Calculated properties

| Compound | Space group | System | Theory | Remark | Result |
|---|---|---|---|---|---|
| free-standing brookite TiO2(210) slab with 4 cation layers | - | planes indexed using lattice constants 9.2, 5.4, 5.1 Å, after adsorption of 4 H2O on each face of the 73 Å² cell | r2SCAN+rVV10 | not checked against measurements; sensitive to the arrangement of H; the k-mesh can miss a band edge | electron affinity from the bulk band edge for the surface with the higher vacuum level 4.66 eV; electron affinity from the bulk CBM at the surface with the lower vacuum level 4.28 eV |
| NiAl | Pm-3m | dissolved Ca, rich limits set by the pure elements or spontaneous vacancies, ignoring other compounds | RPBE on r2SCAN geometries | the same calculation in r2SCAN missed its lab check; may not be converged with the cell's size; this route is in doubt | activation energy for Ni-vacancy-mediated diffusion at equilibrium under Ni-rich conditions, referenced to the most stable site 5.78 eV; Al-rich equilibrium activation enthalpy of diffusion via V_Ni, with its most stable site as the zero of energy 2.65 eV |
| diamond-cubic Ge | Fd-3m | Cr on Ge's site, at the measured lattice, charge 0, spin 1, about Td symmetry, nucleus: Cr with 4 Ge at 2.47 to 2.48 Å, part of the defect and with the most spin | DD-PBE0 on HSE06 geometries | not checked against measurements; may be spin-contaminated | CQ(⁵³Cr) 0.00 MHz |
| alpha-AlF3 (01-12) slab with one surplus AlF3 formula unit on the surface | - | reaction Al* + F* + Htfac(g) → Al(tfac)* + HF(g) (tfac = trifluoroacetylacetonate) at the added Al atom (originally bonded to 5 F), 1.92 nm² supercell | RPBE//r2SCAN+rVV10 | not checked against measurements; a state may be metastable | ligand-uptake reaction energy 0.27 eV |
| monoclinic hafnium dioxide | - | N substitutional on O neighboring a Sn substitutional on Hf (N_O–Sn_Hf), lowest-energy structure taken separately for each charge | r²SCAN | not checked against measurements | lowest eigenvalue of the elastic dipole tensor in charge state +1, with the Fermi level at the VBM (positive for lattice expansion) -1.7 eV; intermediate principal value of the elastic dipole tensor (positive = expansive) for charge state +1, Fermi level at the VBM 1.3 eV; highest elastic dipole principal value for the defect with charge +1, Fermi level at the top of the valence band (expansion positive) 13.6 eV |
| ordered Mg0.5Zn0.5Se | P-4m2, No. 115 | Sn substitutional on Se (Sn_Se), chemically ordered alloy | DD-RSH-CAM | a charge may not be stable | ε(2+/3+) − Ev 1.40 eV; Ec − ε(2+/3+) 2.35 eV; ε(+/2+) − Ev 1.43 eV; Ec − ε(+/2+) 2.32 eV |
| thermal ALD of Cu on Cu(111) from Cu(P(CH3)3)Cp, then HCHO | - | doses: 10 Pa for 2 s then 100 Pa for 10 s, with 5 s purges | a mean-field microkinetic model on r2SCAN+rVV10//rev-vdW-DF2 (worse than guessing on published processes) | this model missed its lab check; the precursor already loosens a ligand as it lands; the model has no sink for the precursor's carbon, so any that stays limits growth; no growth of Cu, with solid C favoured; that may be false, as this functional puts deposition too far uphill | net per-cycle Cu growth at 200 °C 0.00 atoms/nm²; net per-cycle Cu growth at 300 °C 0.053 atoms/nm² |
| hafnium | P6_3/mmc, No. 194 | F_i diffusion, approximately isotropic, value for the fastest direction, F2 gas at 1 bar, hypothetical dilute solid solution with no compound phases | r2SCAN + harmonic transition-state theory | not checked against measurements; beyond the dilute limit, so only a formal value | base-10 logarithm of the permeability in atoms per meter per second at 100 °C 50.8; base-10 logarithm of the permeability in atoms per meter per second at 400 °C 36.3; base-10 logarithm of the permeability in atoms per meter per second at 800 °C 29.6 |
| amorphous In-Ga-Zn oxide (In:Ga:Zn = 1:4:1) | - | Zn atom (neighbours O at 1.93, 2.06, 2.08 and 2.10 Å; H at 1.68 Å; nearest metal Ga at 2.96 Å; 1.68 Å from the defect) at an O vacancy holding one H (charge -1; as H on metal; the missing O was bonded to 2 Ga and 1 Zn; nearest metals Ga at 1.5 Å, Ga at 1.5 Å, Zn at 2.1 Å, Zn at 3.5 Å and Zn at 3.6 Å) | r²SCAN | not checked against measurements; a learned potential made the glass; metals trap two of the electrons, and in HSE06 such forms are almost never as stable as charge +1; without the cell's charged background, about 0.2 eV higher per unit of positive charge; with the core hole its sign may differ | initial-state chemical shift of the Zn 1s binding energy from its mean in the defect-free film -0.30 eV; change in the atom's initial-state Zn 1s binding energy on introducing the defect 0.24 eV |
| perovskite SrTiO3 with 6 Ba for Sr and 6 Zr for Ti in 8 formula units | - | one quasi-random cell, stress-free, space group Cm | HSE06 on r2SCAN+rVV10 geometries | not checked against measurements | calculated electronic band gap 4.35 eV |
| ZrB2 | P6/mmm | dissolved Be, rich limits set by the pure elements or spontaneous vacancies, ignoring other compounds | optB86b-vdW on r2SCAN geometries | not checked against measurements; may not be converged with the cell's size; this route is in doubt | equilibrium activation energy for diffusion by the interstitial mechanism, relative to its most stable site (Zr-rich limit) 7.71 eV; equilibrium activation energy for diffusion by the interstitial mechanism, relative to its most stable site (B-rich limit) 6.13 eV |
| EtOH adsorbed on hydroxylated α-Al2O3(0001), with 5.1 terminal OH and 5.1 bridging OH per nm² | - | 0.73 intact molecules per nm² | ωB97M-V//r2SCAN+rVV10 | not checked against measurements; a bond of the surface opens | adsorbate binding energy Eb (more negative = stronger binding) -1.21 eV |
| adsorbate-free Co(0001) surface | - | ordered monolayer of the alkyne C12H5F17 (R-C≡CH → RCC* + ½ H2, R = 1H,1H,2H,2H-perfluorodecyl), grafting density 3.17 molecules/nm², 1 per simulation cell | BEEF-vdW on rev-vdW-DF2 geometries | this kind of calculation missed its lab check; such changes were mostly too negative | Φ_coated − Φ_uncoated 0.25 eV |
| reaction Ru(cymene)(tmm)* → Ru(cyclo[C(CH(CH3)2)CHCHC(CH2)CHCH])(tmm)* + H* on Ru(0001) precovered with 7.5 CO per nm² | - | 1.59 nm² cell, cymene: p-cymene, tmm: trimethylenemethane | harmonic transition-state theory on RPBE//rev-vdW-DF2 | may be too fast, as any rise to the separated fragments isn't counted; the reactant is unbound in this method, so this means little | lg(k_fwd/s⁻¹) at 200 °C -9.8; lg(k_fwd/s⁻¹) at 300 °C -6.1; lg(k_fwd/s⁻¹) at 400 °C -3.4 |
| substrate-free film of 10 cation planes cut parallel to (110) from a halite-type GaN crystal (Fm-3m) | - | (2×2) surface cell of 50 Å², 3 H2O adsorbed per side | r2SCAN+rVV10 | not checked against measurements; the film's outer layers changed phase | surface excess energy per unit area relative to the parent crystal and gaseous H2O at 0 K, averaged over both sides -1.237 J/m2; total energy minus the energies of bulk wurtzite (B4, P63mc) and isolated H2O at 0 K 673.5 meV per cation |
| W(NtBu)2(NMe2)2 adsorbed on bare In0.5Ga0.5As(110) | - | 0.51 intact molecules per nm² | r2SCAN+rVV10 | the alloy is an ordered stand-in | net charge of the adsorbed species by Bader partitioning 0.04 e; vacuum level shift ΔE_vac due to adsorption -1.05 eV |